{"formula": "wurtzite AlN with Mg on 25% of the cation sites and Ta on 12.5% of the cation sites", "case": "stress-free, one quasi-random Al30Mg12Ta6N48 cell", "xc": "DFT-r2SCAN", "open-circuit longitudinal sound velocity along the c axis [km/s]": 7.93}
{"formula": "amorphous indium gallium zinc oxide with an atomic ratio of In:Ga:Zn = 4:2:3", "case": "O atom (neighbours In at 2.01 Å (which has 4 O), In at 2.17 Å (6 O), In at 2.30 Å (6 O), Zn at 2.32 Å (5 O); 2.28 Å from the defect) at an O vacancy (charge +2; the missing O was bonded to 2 In and 1 Zn; nearest metals Zn at 2.0 Å, In at 2.4 Å, In at 2.6 Å, In at 3.1 Å and Zn at 3.1 Å), 1 eV broadening, energy scale calibrated to ZnO's measured peak", "xc": "r2SCAN with a full core hole", "remark": "not checked against measurements; a learned potential made the glass", "σ_peak (O K-edge absorption, 1st of 3 peaks) [Mb]": 1.04, "σ_peak (O K-edge, 2nd of 3 peaks) [Mb]": 0.56, "O K-edge XANES intensity at the top of peak 3 of 3 (as a cross section) [Mb]": 0.56}
{"formula": "gaseous HfOF2⁺", "case": "doublet, cation of: difluorooxohafnium", "xc": "ωB97X-D3(BJ)", "q_Hirshfeld(Hf) [e]": 1.49, "q_Hirshfeld(O) [e]": -0.13, "net charge on each F atom from Hirshfeld population analysis [e]": -0.18, "integrated spin density on the Hf atom (Hirshfeld partitioning)": 0.05, "integrated spin density on the O atom (Hirshfeld partitioning)": 0.93, "Hirshfeld spin population ρ_spin of each F": 0.01}
{"formula": "an isolated pair of neutral Ga and Cs atoms", "case": "lowest electronic state found, head-on collision, by centre-of-mass energy", "xc": "scalar-relativistic PBE0", "remark": "not checked against measurements", "distance of closest approach at 1000 eV [Å]": 0.658, "distance of closest approach at 3000 eV [Å]": 0.4663}
{"formula": "amorphous indium gallium zinc oxide (In:Ga:Zn = 3:2:1 in atomic ratio) with interstitial oxygen", "case": "at a site where it rests at charge 0 as a peroxide ion, with O bonded to Ga at 1.86 Å, In at 2.18 Å, and O bonded to Ga at 2.16 Å, In at 2.17 Å", "xc": "DFT-HSE06", "remark": "a learned potential made the glass; not checked against measurements, and a related check on crystals missed; one site in one model", "(0/-2) defect level above the top of the valence band [eV]": 1.82}
{"formula": "SiO2 on Si(001) under 1.5% biaxial tension", "case": "Si atom (bonded to 4 Si at 2.36 to 2.43 Å; 0.5 Å into the Si from the interface) in a stack", "xc": "PBEsol ΔSCF on HSE06 geometries", "remark": "atoms' shifts narrowly missed their lab check; one small model of the interface; the frozen core made Si's shifts 12% too large in test molecules", "Si 2p XPS peak shift towards higher binding energy from the average position inside the elemental silicon [eV]": 0.04, "initial-state component of the Si 2p chemical shift from the mean peak position inside the silicon [eV]": -0.09, "electronic relaxation contribution to the Si 2p BE shift from the average over interior atoms of the silicon layer [eV]": 0.13}
{"formula": "monoclinic (P21/c) HfO2 with Ba on 3.12% of the cation sites and compensating vacancies on 1.56% of the O sites", "case": "clamped to the polar phase's (111) plane at 0% biaxial strain, in its own lowest orientation, one quasi-random Hf31BaO63 cell", "xc": "r2SCAN+rVV10", "remark": "the monoclinic phase is strongly distorted", "ECN of Ba": 5.9, "d_mean(Ba), bond length [Å]": 2.544, "ECN of Hf": 6.1, "d_mean(Hf), bond length [Å]": 2.110, "ECN of O": 3.1, "d_mean(O), bond length [Å]": 2.115}
{"formula": "the gas-phase ligand exchange MoO2I2 + SiH2Cl2 → MoO2ClI + SiH2ClI", "xc": "transition-state theory with Eckart tunneling on ωB97M-V//ωB97X-D3(BJ)", "remark": "not checked against measurements", "log10 k at 100 °C (high-pressure limit, k in cm³ molecule⁻¹ s⁻¹)": -30.3, "log10 k at 200 °C (high-pressure limit, k in cm³ molecule⁻¹ s⁻¹)": -27.1, "log10 k at 300 °C (high-pressure limit, k in cm³ molecule⁻¹ s⁻¹)": -25.0, "log10 k at 400 °C (high-pressure limit, k in cm³ molecule⁻¹ s⁻¹)": -23.4}
{"formula": "zinc blende Al0.67Sc0.33N doped with Si on 6.25% of cation sites, charge-compensated by cation vacancies on 2.08% of cation sites", "case": "stress-free, one quasi-random Al28Sc16Si3N48 cell", "xc": "r2SCAN+rVV10", "cell volume per cation [Å^3]": 23.13}
{"formula": "reaction Ni(iPr-amd)* → Ni(CH3CH(CH3)NC(CH2)NCH(CH3)CH3)* + H* on Si-terminated NiSi2(111)", "case": "iPr-amd: N,N'-diisopropylacetamidinate", "xc": "optB88-vdW//rev-vdW-DF2", "remark": "this method puts whole depositions too far uphill", "reaction energy E_rxn, non-interacting separate adsorbates [eV]": 0.76}
{"formula": "amorphous Si3N4 with one added Ba atom", "case": "charge 0, mean over cells' lowest sites", "xc": "HSE06 on r2SCAN geometries", "remark": "not checked against measurements; a learned potential made the glass; the guest binds to a flaw of the glass in some cells", "solution energy (atomic Ba reference) [eV]": -3.60}
{"formula": "gaseous Mo(NtBu)2", "case": "name: bis(tert-butylimido)molybdenum", "xc": "ωB97M-V//ωB97X-D3(BJ)", "remark": "not checked against measurements", "vertical photodetachment energy of the anion [eV]": 1.87}
{"formula": "indium gallium oxide (amorphous, 2 In per 1 Ga)", "case": "O atom (bonded to 2 In and 2 Ga at 1.90 to 2.29 Å), defect-free, quenched sample 2", "xc": "DFT-r2SCAN", "remark": "such values missed their lab check; a learned potential made the glass", "C_Q(¹⁷O) [MHz]": 3.27, "quadrupolar asymmetry parameter ηQ": 0.59}
{"formula": "zircon-type hafnium(IV) silicate", "case": "Ti-for-Hf substitution (Ti_{Hf}), in its lowest form at each charge", "xc": "DFT-HSE06", "remark": "the supercell may bias an open shell's anisotropy; not checked against measurements", "one third of the trace of the isotropic elastic dipole tensor, Tr(P)/3, in the -1 charge state with the Fermi energy at the valence-band edge (positive if the defect expands the lattice) [eV]": -0.9}
{"formula": "amorphous InGaZnO4 of low density (4.75 g/cm³)", "case": "O atom (bonded to 3 In and 1 Zn; 2.91 Å from the defect) at interstitial H (charge +1; as a hydroxyl; nearest metals Zn at 2.3 Å, Zn at 2.4 Å, In at 2.6 Å, Zn at 2.7 Å and Ga at 2.9 Å)", "xc": "LAK on r2SCAN geometries", "remark": "such values missed their lab check; a learned potential made the glass", "C_Q(¹⁷O) [MHz]": -2.86}
{"formula": "titanium disilicide", "sg": "Fddd, no. 70", "case": "vacancy-mediated migration of Ni, on Si's site, paired with a vacancy of Si, axes a < b < c", "xc": "RPBE on r2SCAN geometries", "remark": "not checked against measurements", "binding energy of the solute–vacancy pair (positive values mean binding) [eV]": 0.41}
{"formula": "amorphous In-Ga-Zn oxide (In:Ga:Zn = 10:1:1)", "case": "In atom (bonded to 6 O at 2.09 to 2.37 Å), defect-free, quenched sample 1", "xc": "r2SCAN with semicore states", "remark": "such values missed their lab check, which had only other elements; a learned potential made the glass", "¹¹⁵In quadrupolar coupling constant C_Q [MHz]": -232}
{"formula": "reaction TiBr4* + Al* → TiBr3* + AlBr* on Al-terminated γ-TiAl(110)", "xc": "harmonic transition-state theory on RPBE//rev-vdW-DF2", "remark": "may include the slab's own magnetism", "log10 of the reverse reaction rate per site in s⁻¹ at unit coverages and 300 °C": 3.7}
{"formula": "amorphous Si3N4 with 4.3 NH2 and 4.3 NH per nm²", "case": "reaction N-H* + MoCl5 → N-MoCl4* + HCl at a full inhibitor layer of butanoic acid (bound by nPrCOOH + NH2* → C4H7O2* + NH3; 4.3 per nm²), 1.16 nm² cell", "xc": "r2SCAN+rVV10", "remark": "not checked against measurements; its edge-sharing tetrahedra may be unusually reactive; one patch of a glass that a learned potential made; the separated products may be too high; the slab has a lower form", "E(separated products) − E(separated reactants) [eV]": -0.11}
{"formula": "step Al(acac)Cl_ads → Al(acac)_ads + Cl_ads on the Al/Ni-terminated NiAl(110) slab", "case": "acac: acetylacetonate", "xc": "r2SCAN+rVV10//rev-vdW-DF2", "remark": "the same calculation in rev-vdW-DF2 missed its lab check", "transition-state energy relative to the adsorbed reactant [eV]": 0.56}
{"formula": "H-terminated Si(001)-(2×1) with a nearby top-layer C atom (one atom, nearest equivalent site not bonded to the reaction site)", "case": "reaction H* + H* → H2(g) (recombinative desorption) at neighbouring atoms of two dimers in one row (Si-H and Si-H), 2.36 nm² cell", "xc": "r2SCAN+rVV10", "remark": "this method missed its lab check on barriers", "activation energy [eV]": 2.34, "reverse barrier from the adsorbed products [eV]": 0.11, "energetic span δE, max(Ej − Ei) with state j after state i, desorption included [eV]": 2.34}
{"formula": "amorphous SiO2 with 4.1 OH per nm²", "case": "reaction [C4H7O2]* + Ru(tmm)(CO)3 → [C4H7O2]Ru(tmm)(CO)2* + CO (Ru(tmm)(CO)3 = tricarbonyl(trimethylenemethane)ruthenium) at a full inhibitor layer of butanoic acid (bound by nPrCOOH + OH* → C4H7O2* + H2O; 3.4 per nm²), less one molecule per cell,, 1.45 nm² cell", "xc": "r2SCAN+rVV10", "remark": "an unconfirmed saddle; one patch of a glass that a learned potential made; the slab has a lower form", "Bader charge of the reacting O atom at the transition state [e]": -1.25, "Bader charge of the reacting Ru atom at the transition state [e]": 0.90, "Bader charge of the reacting C atom at the transition state [e]": 1.14}
{"formula": "CH3N(CH3)CH2C(CH3)O on the Al-terminated (001) surface of θ-phase CuAl2", "xc": "detailed balance with unit sticking on r2SCAN+rVV10//rev-vdW-DF2", "remark": "the same calculation in rev-vdW-DF2 missed its lab check on binding energies", "log10 of the desorption rate constant in s⁻¹ at 200 °C": -13.0, "log10 of the desorption rate constant in s⁻¹ at 300 °C": -7.2, "log10 of the desorption rate constant in s⁻¹ at 400 °C": -3.2}
{"formula": "dititanium nitride", "sg": "P4_2/mnm, no. 136", "case": "fluorine trapped by the nitrogen vacancy", "xc": "r2SCAN+rVV10 on rescaled r2SCAN geometries", "remark": "not checked against measurements", "log₁₀(N_vac/N_host) for a trapped F fraction of 0.5 at T = 100 °C": -9.7, "log₁₀(N_vac/N_host) for a trapped F fraction of 0.5 at T = 400 °C": -5.3, "log₁₀(N_vac/N_host) for a trapped F fraction of 0.5 at T = 800 °C": -3.2}
{"formula": "reaction Co(tmeda)Cl2* + SiH3* → Co(tmeda)Cl* + SiH3Cl* on Co/Si-terminated CoSi(100)", "case": "tmeda: tetramethylethylenediamine", "xc": "harmonic transition-state theory on RPBE//rev-vdW-DF2", "remark": "the barrier may be far too high, as the path may not begin at the reactant's lowest pose", "log₁₀(k1/s⁻¹), forward step, per site with θ = 1 for each adsorbed reactant, T = 200 °C": 7.0, "log₁₀(k1/s⁻¹), forward step, per site with θ = 1 for each adsorbed reactant, T = 300 °C": 8.1, "log₁₀(k1/s⁻¹), forward step, per site with θ = 1 for each adsorbed reactant, T = 400 °C": 8.9, "log10 of the reverse reaction rate per site in s⁻¹ at unit coverages and 300 °C": 8.9}
{"formula": "the gas-phase ion-pair formation e⁻ + InH2(OEt) → InH2⁻ + OEt⁺ (rearranged) + e⁻", "xc": "ωB97M-V//ωB97X-D3(BJ)", "remark": "not checked against measurements", "0 K thermochemical threshold energy [eV]": 8.20}
{"formula": "free-standing HfO2 slab (parent phase: polar orthorhombic Pca21, orientation: (010), cation layers: 6)", "case": "polar axis c, with 1 NH3 taken up on each face per 26 Å² cell", "xc": "one-shot HSE06 on r2SCAN+rVV10 orbitals and geometries", "remark": "not checked against measurements", "specific surface energy (mean of both faces, relative to the crystal and free NH3 at 0 K) [J/m2]": 1.14, "E_rel w.r.t. monoclinic P21/c bulk and NH3(g) at 0 K [meV per cation]": 382.9, "bulk energy of the parent phase with respect to monoclinic P21/c bulk [meV per cation]": 71.9, "average adsorption energy E_ads per NH3 molecule, referenced to the clean slab (negative if favourable) [eV]": -1.311}
{"formula": "aqueous SiH2F-H + OH⁻ reaction (Si-H bond broken)", "case": "3 further explicit waters, etchant at 1 mol/L, associative path", "xc": "DLPNO-CCSD(T)/CBS//B3LYP-D4 plus ωB97M-V/SMD solvation", "remark": "this method missed its lab check", "free energy of activation ΔG_act (25 °C, max. rise from reactants or any prior minimum) [kJ/mol]": 61.7, "per-bond log10 TST rate (rate in s⁻¹) for 1 M etchant at T = 25 °C": 2.0}
{"formula": "gaseous InH(NH2)", "case": "name: amidohydridoindium", "xc": "ωB97X-D3(BJ)", "ZPVE [eV]": 0.793, "lowest harmonic frequency [cm-1]": 180, "harmonic wavenumber of the highest-frequency mode [cm-1]": 3698}
{"formula": "interstitial C near the interface of SiO2 on the polar faces of 4H-SiC", "case": "1.0 Å into the amorphous SiO2 from interface 1, the Si face, (0001), of 4H-SiC against SiO2, bonded to 1 H + 1 O + 1 Si at charge +2, bonded to 1 O + 3 Si at charge -2, Fermi level at the VBM of 4H-SiC, against graphite", "xc": "DFT-HSE06", "remark": "one site in one model; not checked against measurements", "E_f (q = -2) [eV]": 11.03}
{"formula": "amorphous indium gallium zinc oxide with an atomic ratio of In:Ga:Zn = 2:1:2", "case": "In atom (with a share of the trapped electrons; neighbours O at 2.15, 2.19, 2.32, 2.44 and 2.61 Å; nearest metal In at 2.83 Å; 2.63 Å from the defect) at interstitial H (charge -1; as a hydroxyl; nearest metals Ga at 2.3 Å, In at 2.4 Å, In at 2.6 Å, Zn at 2.7 Å and In at 2.9 Å)", "xc": "DFT-r2SCAN", "remark": "not checked against measurements; a learned potential made the glass; metals trap two of the electrons, and in HSE06 such forms are almost never as stable as charge +1; without the cell's charged background, about 0.2 eV higher per unit of positive charge; with the core hole its sign may differ", "initial-state ΔBE(In 1s) vs. the In mean in the defect-free film [eV]": 0.39, "initial-state chemical shift of the In 1s XPS binding energy from the same atom's defect-free value [eV]": -0.10}
{"formula": "N_O-H complex near the amorphous Al2O3/bixbyite In2O3(001) interface", "case": "2.5 Å into the bixbyite In2O3 from interface 1", "xc": "DFT-HSE06", "remark": "one site in one model; the passivant doesn't stay bonded at the defect", "net spin moment, q = +4 [Bohr magnetons]": 2, "highest Hirshfeld atomic spin density, on N, q = +4 [Bohr magnetons]": 1.07}